{"formula": "CaPdIn", "sg": "Pnma", "xc": "r2SCAN", "resistivity rise at 300 K [% per K]": 0.35, "resistivity at 77 K [μΩ cm]": 3.7, "resistivity of 8nm wire along best of three axes at 300 K [μΩ cm]": 22, "current weighted mean free path at 300 K [nm]": 9.8, "Drude lifetime at 300 K [fs]": 14, "electronic thermal conductivity by Wiedemann Franz at 300 K [W/(m K)]": 40}
{"formula": "Sc-Pd-Pt compound ScPdPt2", "sg": "P4/mmm, no. 123", "xc": "r2SCAN", "resistivity rise at 300 K [% per K]": 0.35, "resistivity at 77 K [μΩ cm]": 2.9, "resistivity of 8nm wire along best of three axes at 300 K [μΩ cm]": 24, "current weighted mean free path at 300 K [nm]": 9.1, "Drude lifetime at 300 K [fs]": 13, "electronic thermal conductivity by Wiedemann Franz at 300 K [W/(m K)]": 45}
{"formula": "Ni2TiAl", "sg": "Fm-3m", "xc": "r2SCAN", "resistivity rise at 300 K [% per K]": 0.35, "resistivity at 77 K [μΩ cm]": 7.6, "resistivity of 8nm wire along best of three axes at 300 K [μΩ cm]": 48, "current weighted mean free path at 300 K [nm]": 2.5, "Drude lifetime at 300 K [fs]": 6.2, "electronic thermal conductivity by Wiedemann Franz at 300 K [W/(m K)]": 17}
{"formula": "Pd2Si", "sg": "I4/mmm", "xc": "r2SCAN", "resistivity rise at 300 K [% per K]": 0.37, "resistivity at 77 K [μΩ cm]": 1.0, "resistivity of 8nm wire along best of three axes at 300 K [μΩ cm]": 13, "current weighted mean free path at 300 K [nm]": 20, "Drude lifetime at 300 K [fs]": 15, "electronic thermal conductivity by Wiedemann Franz at 300 K [W/(m K)]": 120}
{"formula": "Sc-Ru-Pd compound Sc4RuPd3", "sg": "P4/mmm, no. 123", "xc": "r2SCAN", "resistivity rise at 300 K [% per K]": 0.35, "resistivity at 77 K [μΩ cm]": 1.9, "resistivity of 8nm wire along best of three axes at 300 K [μΩ cm]": 13, "current weighted mean free path at 300 K [nm]": 12, "Drude lifetime at 300 K [fs]": 17, "electronic thermal conductivity by Wiedemann Franz at 300 K [W/(m K)]": 74}
{"formula": "Ni-Ir-Zn compound NiIrZn2", "sg": "P4/mmm, no. 123", "xc": "PBEsol + spin-orbit coupling", "resistivity rise at 300 K [% per K]": 0.35, "resistivity at 77 K [μΩ cm]": 1.1, "resistivity of 8nm wire along best of three axes at 300 K [μΩ cm]": 19, "current weighted mean free path at 300 K [nm]": 23, "Drude lifetime at 300 K [fs]": 31, "electronic thermal conductivity by Wiedemann Franz at 300 K [W/(m K)]": 120}
{"formula": "pyrite-type SiP2", "sg": "Pa-3, no. 205", "xc": "r2SCAN", "resistivity rise at 300 K [% per K]": 0.44, "resistivity at 77 K [μΩ cm]": 1.4, "resistivity of 8nm wire along best of three axes at 300 K [μΩ cm]": 61, "current weighted mean free path at 300 K [nm]": 19, "Drude lifetime at 300 K [fs]": 29, "electronic thermal conductivity by Wiedemann Franz at 300 K [W/(m K)]": 34}
{"formula": "Sc3Si5", "sg": "P-62m", "xc": "r2SCAN", "resistivity rise at 300 K [% per K]": 0.39, "resistivity at 77 K [μΩ cm]": 4.4, "resistivity of 8nm wire along best of three axes at 300 K [μΩ cm]": 64, "current weighted mean free path at 300 K [nm]": 5.6, "Drude lifetime at 300 K [fs]": 9.8, "electronic thermal conductivity by Wiedemann Franz at 300 K [W/(m K)]": 18}
{"formula": "calcium iridium silicide (CaIrSi3)", "sg": "I4mm, no. 107", "xc": "r2SCAN", "resistivity rise at 300 K [% per K]": 0.38, "resistivity at 77 K [μΩ cm]": 4.3, "resistivity of 8nm wire along best of three axes at 300 K [μΩ cm]": 42, "current weighted mean free path at 300 K [nm]": 5.4, "Drude lifetime at 300 K [fs]": 7.4, "electronic thermal conductivity by Wiedemann Franz at 300 K [W/(m K)]": 22}
{"formula": "barium gallium silicide (Ba3Ga4Si2)", "sg": "C2/m, no. 12", "xc": "r2SCAN", "resistivity rise at 300 K [% per K]": 0.35, "resistivity at 77 K [μΩ cm]": 27, "resistivity of 8nm wire along best of three axes at 300 K [μΩ cm]": 120, "current weighted mean free path at 300 K [nm]": 2.6, "Drude lifetime at 300 K [fs]": 6.1, "electronic thermal conductivity by Wiedemann Franz at 300 K [W/(m K)]": 5.5}
{"formula": "scandium rhodium antimonide (ScRhSb)", "sg": "F-43m, no. 216", "xc": "r2SCAN", "resistivity rise at 300 K [% per K]": 0.36, "resistivity at 77 K [μΩ cm]": 4.6, "resistivity of 8nm wire along best of three axes at 300 K [μΩ cm]": 46, "current weighted mean free path at 300 K [nm]": 4.5, "Drude lifetime at 300 K [fs]": 8.6, "electronic thermal conductivity by Wiedemann Franz at 300 K [W/(m K)]": 25}
{"formula": "magnesium iridium arsenide (Mg4Ir7As6)", "sg": "Im-3m, no. 229", "xc": "r2SCAN", "resistivity rise at 300 K [% per K]": 0.35, "resistivity at 77 K [μΩ cm]": 18, "resistivity of 8nm wire along best of three axes at 300 K [μΩ cm]": 120, "current weighted mean free path at 300 K [nm]": 2.9, "Drude lifetime at 300 K [fs]": 6.8, "electronic thermal conductivity by Wiedemann Franz at 300 K [W/(m K)]": 7.4}
{"formula": "phi-In2Ag", "sg": "I4/mcm, no. 140", "xc": "r2SCAN", "resistivity rise at 300 K [% per K]": 0.34, "resistivity at 77 K [μΩ cm]": 3.0, "resistivity of 8nm wire along best of three axes at 300 K [μΩ cm]": 25, "current weighted mean free path at 300 K [nm]": 8.0, "Drude lifetime at 300 K [fs]": 5.6, "electronic thermal conductivity by Wiedemann Franz at 300 K [W/(m K)]": 56}
{"formula": "neodymium silver silicide (NdAg2Si2)", "sg": "I4/mmm, no. 139", "xc": "r2SCAN", "resistivity rise at 300 K [% per K]": 0.37, "resistivity at 77 K [μΩ cm]": 1.9, "resistivity of 8nm wire along best of three axes at 300 K [μΩ cm]": 38, "current weighted mean free path at 300 K [nm]": 17, "Drude lifetime at 300 K [fs]": 19, "electronic thermal conductivity by Wiedemann Franz at 300 K [W/(m K)]": 57}
{"formula": "Hf-Zr compound HfZr5", "sg": "P6/mmm, no. 191", "xc": "r2SCAN", "resistivity rise at 300 K [% per K]": 0.35, "resistivity at 77 K [μΩ cm]": 6.5, "resistivity of 8nm wire along best of three axes at 300 K [μΩ cm]": 53, "current weighted mean free path at 300 K [nm]": 4.3, "Drude lifetime at 300 K [fs]": 8.9, "electronic thermal conductivity by Wiedemann Franz at 300 K [W/(m K)]": 19}
{"formula": "strontium palladium germanide (SrPd2Ge2)", "sg": "I4/mmm, no. 139", "xc": "r2SCAN", "resistivity rise at 300 K [% per K]": 0.34, "resistivity at 77 K [μΩ cm]": 6.6, "resistivity of 8nm wire along best of three axes at 300 K [μΩ cm]": 36, "current weighted mean free path at 300 K [nm]": 4.1, "Drude lifetime at 300 K [fs]": 5.3, "electronic thermal conductivity by Wiedemann Franz at 300 K [W/(m K)]": 24}
{"formula": "Ru2Ba2As2N", "sg": "C2/m, no. 12", "xc": "r2SCAN", "resistivity rise at 300 K [% per K]": 0.38, "resistivity at 77 K [μΩ cm]": 11, "resistivity of 8nm wire along best of three axes at 300 K [μΩ cm]": 78, "current weighted mean free path at 300 K [nm]": 4.1, "Drude lifetime at 300 K [fs]": 9.9, "electronic thermal conductivity by Wiedemann Franz at 300 K [W/(m K)]": 8.9}
{"formula": "scandium bismuth telluride (Sc4Bi3Te)", "sg": "Cmmm, no. 65", "xc": "r2SCAN", "resistivity rise at 300 K [% per K]": 0.36, "resistivity at 77 K [μΩ cm]": 3.8, "resistivity of 8nm wire along best of three axes at 300 K [μΩ cm]": 41, "current weighted mean free path at 300 K [nm]": 11, "Drude lifetime at 300 K [fs]": 19, "electronic thermal conductivity by Wiedemann Franz at 300 K [W/(m K)]": 29}
{"formula": "4H-Ag", "sg": "P63/mmc, no. 194", "xc": "r2SCAN", "resistivity rise at 300 K [% per K]": 0.35, "resistivity at 77 K [μΩ cm]": 0.38, "resistivity of 8nm wire along best of three axes at 300 K [μΩ cm]": 9.4, "current weighted mean free path at 300 K [nm]": 46, "Drude lifetime at 300 K [fs]": 30, "electronic thermal conductivity by Wiedemann Franz at 300 K [W/(m K)]": 380}
{"formula": "scandium germanide (ScGe2)", "sg": "I41/amd, no. 141", "xc": "r2SCAN", "resistivity rise at 300 K [% per K]": 0.36, "resistivity at 77 K [μΩ cm]": 3.7, "resistivity of 8nm wire along best of three axes at 300 K [μΩ cm]": 31, "current weighted mean free path at 300 K [nm]": 5.8, "Drude lifetime at 300 K [fs]": 7.8, "electronic thermal conductivity by Wiedemann Franz at 300 K [W/(m K)]": 30}
{"formula": "PrTl", "sg": "Pm-3m", "xc": "r2SCAN", "resistivity rise at 300 K [% per K]": 0.34, "resistivity at 77 K [μΩ cm]": 8.5, "resistivity of 8nm wire along best of three axes at 300 K [μΩ cm]": 76, "current weighted mean free path at 300 K [nm]": 11, "Drude lifetime at 300 K [fs]": 11, "electronic thermal conductivity by Wiedemann Franz at 300 K [W/(m K)]": 19}
{"formula": "HfTaN", "sg": "P4/nmm", "xc": "r2SCAN", "resistivity rise at 300 K [% per K]": 0.39, "resistivity at 77 K [μΩ cm]": 3.9, "resistivity of 8nm wire along best of three axes at 300 K [μΩ cm]": 40, "current weighted mean free path at 300 K [nm]": 5.1, "Drude lifetime at 300 K [fs]": 7.0, "electronic thermal conductivity by Wiedemann Franz at 300 K [W/(m K)]": 28}
{"formula": "Ti3CAs", "sg": "Cmcm, no. 63", "xc": "r2SCAN", "resistivity rise at 300 K [% per K]": 0.43, "resistivity at 77 K [μΩ cm]": 2.6, "resistivity of 8nm wire along best of three axes at 300 K [μΩ cm]": 32, "current weighted mean free path at 300 K [nm]": 5.7, "Drude lifetime at 300 K [fs]": 15, "electronic thermal conductivity by Wiedemann Franz at 300 K [W/(m K)]": 22}
{"formula": "Ca-Zn-Ga compound CaZnGa3", "sg": "I-4m2, no. 119", "xc": "r2SCAN", "resistivity rise at 300 K [% per K]": 0.35, "resistivity at 77 K [μΩ cm]": 2.3, "resistivity of 8nm wire along best of three axes at 300 K [μΩ cm]": 28, "current weighted mean free path at 300 K [nm]": 15, "Drude lifetime at 300 K [fs]": 14, "electronic thermal conductivity by Wiedemann Franz at 300 K [W/(m K)]": 55}